Q: What does r2SCAN give for BeCd2ZnS4 (R3m) (+2.4% uniaxial strain along [11-20], other dimensions held)?
A: The mean distance to the nearest neighbour is 2.332 Å, the shortest distance from Be to its first shell of neighbours is 2.069 Å and the longest distance from Be to its first shell of neighbours is 2.370 Å.

Task: estimate the r2SCAN result for Li2Ga2Se3Te (C2) (+2% biaxial strain in the (010) plane, other dimensions held).
Answer: mean distance to the nearest neighbour 2.501 Å, shortest distance from Li to its first shell of neighbours 2.587 Å and longest distance from Li to its first shell of neighbours 2.790 Å

Task: estimate the PBEsol result for delafossite AgInO2 (R-3m) (+2% uniaxial strain along [11-20], other dimensions held).
Answer: mean distance to the nearest neighbour 2.099 Å, shortest distance from In to its first shell of neighbours 2.175 Å and longest distance from In to its first shell of neighbours 2.192 Å

Q: What does r2SCAN give for SnPbSi (P3m1) (on the lattice of SnGeSi)?
A: The mean distance to the nearest neighbour is 2.476 Å and the mean distance from the Pb site to its 4 nearest neighbours is 2.626 Å.

Q: What does r2SCAN give for Ta4Nb4MnFe (Cmmm) (+2.4% uniaxial strain along [010], other dimensions held)?
A: The mean distance to the nearest neighbour is 2.754 Å, the shortest distance from Fe to its first shell of neighbours is 2.711 Å and the longest distance from Fe to its first shell of neighbours is 2.714 Å.

Q: What does r2SCAN give for K4CdAs2 (R-3m) (on the lattice of K4CdP2)?
A: The mean distance to the nearest neighbour is 2.941 Å and the mean distance from the As site to its first shell of neighbours is 2.462 Å.

Q: What does r2SCAN give for delafossite YCuO2 (R-3m) (+2% biaxial strain in the (11-20) plane, other dimensions held)?
A: The mean distance to the nearest neighbour is 1.955 Å, the shortest distance from Y to its first shell of neighbours is 2.307 Å and the longest distance from Y to its first shell of neighbours is 2.326 Å.

Q: What does r2SCAN give for ZrZnSn2 (P4/mmm) (on the lattice of ZrZnAl2)?
A: The mean distance to the nearest neighbour is 2.863 Å and the mean distance from the Sn site to its 12 nearest neighbours is 2.870 Å.

Task: estimate the r2SCAN result for Ta2W3Ru4 (P-3m1) (on the lattice of Ta2W3Mo4).
Answer: mean distance to the nearest neighbour 2.615 Å and mean distance from the Ru site to its 8 nearest neighbours 2.787 Å

Task: estimate the PBEsol result for InLuZn (P-62m) (on the lattice of MgLuZn).
Answer: mean distance to the nearest neighbour 2.820 Å and mean distance from the In site to its 12 nearest neighbours 3.090 Å

Q: What does r2SCAN give for WNb2C3 (Amm2) (on the lattice of WMo2C3)?
A: The mean distance to the nearest neighbour is 2.182 Å and the mean distance from the Nb site to its 6 nearest neighbours is 2.210 Å.

Q: What does r2SCAN give for CdInGaSe2Te2 (C2) (+2.4% uniaxial strain along [001], other dimensions held)?
A: The mean distance to the nearest neighbour is 2.559 Å, the shortest distance from In to its first shell of neighbours is 2.637 Å and the longest distance from In to its first shell of neighbours is 2.812 Å.

Task: estimate the HSE06 result for MgB2SeS3 (Cm) (+2.25% biaxial strain in the (100) plane, other dimensions held).
Answer: mean distance to the nearest neighbour 2.041 Å, shortest distance from Mg to its first shell of neighbours 2.547 Å and longest distance from Mg to its first shell of neighbours 2.672 Å

Task: estimate the r2SCAN result for ordered Sr0.75Ca1.25As (C2) (+2.25% shear strain between [010] and [001]).
Answer: mean distance to the nearest neighbour 3.033 Å, shortest distance from As to its first shell of neighbours 2.935 Å and longest distance from As to its first shell of neighbours 3.644 Å

Task: estimate the r2SCAN result for InRhPdZn (F-43m) (on the lattice of CdRhPdZn).
Answer: mean distance to the nearest neighbour 2.697 Å and mean distance from the In site to its 8 nearest neighbours 2.697 Å

Q: What does r2SCAN give for PtLiAgSb (F-43m) (on the lattice of PtPdAgSb)?
A: The mean distance to the nearest neighbour is 2.819 Å and the mean distance from the Li site to its 8 nearest neighbours is 2.819 Å.

Task: estimate the r2SCAN result for SrPbTeO6 (P312) (+1.5% shear strain between [0001] and [11-20]).
Answer: mean distance to the nearest neighbour 2.032 Å, shortest distance from Sr to its first shell of neighbours 2.538 Å and longest distance from Sr to its first shell of neighbours 2.581 Å

Task: estimate the r2SCAN result for fluorite-type CoSi2 (Fm-3m) (+2% biaxial strain in the (111) plane, other dimensions held).
Answer: mean distance to the nearest neighbour 2.319 Å, shortest distance from Co to its first shell of neighbours 2.319 Å and longest distance from Co to its first shell of neighbours 2.337 Å

Q: What does r2SCAN give for In6WO12 (R-3) (+3% biaxial strain in the (0001) plane, other dimensions held)?
A: The mean distance to the nearest neighbour is 2.058 Å, the shortest distance from W to its first shell of neighbours is 1.942 Å and the longest distance from W to its first shell of neighbours is 1.942 Å.

Q: What does r2SCAN+D3(BJ) give for In3Ga5Se5S3 (P3m1) (+1.5% biaxial strain in the (0001) plane, other dimensions held)?
A: The mean distance to the nearest neighbour is 2.490 Å, the shortest distance from Se to its first shell of neighbours is 2.485 Å and the longest distance from Se to its first shell of neighbours is 2.604 Å.

Q: What does PBEsol give for VPd2Ag (I4/mmm) (on the lattice of VPd2Cu)?
A: The mean distance to the nearest neighbour is 2.650 Å and the mean distance from the Ag site to its 12 nearest neighbours is 2.662 Å.

Task: estimate the r2SCAN result for L12 TiAl3 (Pm-3m) (+4.5% shear strain between [110] and [001]).
Answer: mean distance to the nearest neighbour 2.753 Å, shortest distance from Al to its first shell of neighbours 2.753 Å and longest distance from Al to its first shell of neighbours 2.842 Å

Task: estimate the r2SCAN result for ordered Ga0.25Al0.75As (P3m1) (on the lattice of InAl3As4).
Answer: mean distance to the nearest neighbour 2.501 Å and mean distance from the Ga site to its 4 nearest neighbours 2.507 Å

Q: What does r2SCAN give for Li2MgSiSe3S (P1) (on the lattice of Li2MgGeSe3S)?
A: The mean distance to the nearest neighbour is 2.330 Å and the mean distance from the Si site to its 4 nearest neighbours is 2.252 Å.

Q: What does r2SCAN give for Zn2CdAl2 (I4/mmm) (on the lattice of Zn2InAl2)?
A: The mean distance to the nearest neighbour is 2.615 Å and the mean distance from the Cd site to its 8 nearest neighbours is 3.060 Å.

Q: What does r2SCAN+D3(BJ) give for Hf3S2Se2Te2 (P3m1) (-2.25% biaxial strain in the (0001) plane, other dimensions held)?
A: The mean distance to the nearest neighbour is 2.640 Å, the shortest distance from S to its first shell of neighbours is 2.516 Å and the longest distance from S to its first shell of neighbours is 2.543 Å.

Q: What does r2SCAN give for Ga7P3As3Sb (R3m) (+2.4% uniaxial strain along [0001], other dimensions held)?
A: The mean distance to the nearest neighbour is 2.434 Å, the shortest distance from Ga to its first shell of neighbours is 2.382 Å and the longest distance from Ga to its first shell of neighbours is 2.687 Å.

Task: estimate the r2SCAN result for AlIn3NP3 (Cm) (+1.2% shear strain between [100] and [010]).
Answer: mean distance to the nearest neighbour 2.256 Å, shortest distance from P to its first shell of neighbours 2.375 Å and longest distance from P to its first shell of neighbours 2.574 Å

Q: What does HSE06 give for Pb2Zn2SeSTe2 (Pm) (on the lattice of Pb2Sn2SeSTe2) (remark: doubtful: a control may not isolate what it is meant to, or may not be quite as described)?
A: The mean distance to the nearest neighbour is 2.628 Å.

Task: estimate the r2SCAN result for orthorhombic nickel germanide (Pnma) (+3% uniaxial strain along [010], other dimensions held).
Answer: mean distance to the nearest neighbour 2.338 Å, shortest distance from Ni to its first shell of neighbours 2.338 Å and longest distance from Ni to its first shell of neighbours 2.888 Å

Q: What does r2SCAN give for Ta3W2Co (P4/mmm) (on the lattice of Ta3W2Mo)?
A: The mean distance to the nearest neighbour is 2.777 Å and the mean distance from the Co site to its 8 nearest neighbours is 2.749 Å.

Task: estimate the r2SCAN result for VC2 (P6/mmm) (on the lattice of VB2).
Answer: mean distance to the nearest neighbour 1.912 Å and mean distance from the C site to its 3 nearest neighbours 1.724 Å